DFT results

When Cs2Tl2PtSn2Te9 (space group Fmmm) is calculated with r²SCAN+rVV10, the E_f is -0.49 eV/atom. When ScNb₅Cu₃ (space group P4/nmm) is calculated with r2SCAN, the E_f is -0.07 eV/atom. When MnGa2Sn (space group P21/c) is calculated with r2SCAN, the E_f is 0.01 eV/atom. We ran r2SCAN on TiTa₂N₃ (space group P6₃/mmc) and found that its E_f is -1.50 eV/atom. When Mg₂AgIn (space group P4/mmm) is calculated with r2SCAN, the E_f is -0.16 eV/atom. We ran r²SCAN+rVV10 on CuPtSbS3 (space group P212121) and found that its E_f is -0.43 eV/atom. We ran r2SCAN on ZnMn₃O₇ (space group P6₃) and found that its E_f is -1.92 eV/atom. When Ca₁₀V₆O₂₅ (space group P6̄) is calculated with r²SCAN+U, the E_f is -3.03 eV/atom. When GeSb₂Te (space group R3m) is calculated with r²SCAN+rVV10, the E_f is -0.01 eV/atom. When InSbS₃ (space group R3m) is calculated with r²SCAN+rVV10, the E_f is -0.51 eV/atom. When BaPdP2O7 (space group C2/m) is calculated with r²SCAN+rVV10, the E_f is -2.37 eV/atom. We ran HSE06 on LiAgTiO₃ (space group R3c) and found that its E_f is -1.94 eV/atom. We ran PBEsol on ReRuSi₂ (space group Fm3̄m) and found that its E_f is -0.46 eV/atom. We ran r2SCAN on AgCuMgGeTe₄ (space group I4̄) and found that its E_f is -0.31 eV/atom. We ran r²SCAN+U on romarchite (tin(II) oxide) and found that its E_f is -1.44 eV/atom. Experimentally, SnO (P4/nmm) has a formation enthalpy of -285.8 kJ/mol, or -1.481 eV/atom (298 K). When Ca₃Pr₅Zn₄ (space group P4/mmm) is calculated with r2SCAN, the E_f is -0.21 eV/atom. We ran HSE06 on ordered Sr₂AlTa₀.₅Nb₀.₅O₆ (space group P4/mmm) and found that its E_f is -3.14 eV/atom. We ran r²SCAN+D4 on HfGeTe (space group P4/nmm) and found that its E_f is -0.75 eV/atom. We ran r2SCAN on rock-salt aluminum monophosphide (space group Fm3̄m) and found that its E_f is -0.38 eV/atom. Experimentally, AlP (zinc blende, F-43m) has a formation enthalpy of -167 kJ/mol (298 K). We ran r2SCAN on Sr₂Nb₅O₉ (space group P4/mmm) and found that its E_f is -2.79 eV/atom. When BiRuTe (space group P2₁/c) is calculated with rev-vdW-DF2, the E_f is -0.15 eV/atom. We ran r2SCAN on triiron nitride (space group C222₁) and found that its E_f is -0.02 eV/atom. We ran r²SCAN+rVV10 on phosphorus(III) fluoride (space group Pnma) and found that its E_f is -2.50 eV/atom. When Ca₂BeSi₃ (space group P6/mmm) is calculated with r2SCAN, the E_f is -0.47 eV/atom. We ran r2SCAN on TbYSe₂ (space group R3̄m) and found that its E_f is -2.03 eV/atom. When Al₂B₂O (space group R3̄m) is calculated with PBEsol, the E_f is -0.90 eV/atom. When LiBeSb (space group R3m) is calculated with r²SCAN+rVV10, the E_f is -0.33 eV/atom. When KAl3SnP4 (space group P3m1) is calculated with r²SCAN+rVV10, the E_f is -0.60 eV/atom. We ran r²SCAN+U on VB₂O₄ (space group C2/c) and found that its E_f is -2.55 eV/atom. When K₃BSe₃ (space group P6₃/m) is calculated with r2SCAN, the E_f is -1.04 eV/atom. We ran r2SCAN on Ir₃ZnGa₄ (space group P4̄n2) and found that its E_f is -0.41 eV/atom. We ran r2SCAN on ReRuOs2 (space group P-6m2) and found that its E_f is -0.05 eV/atom.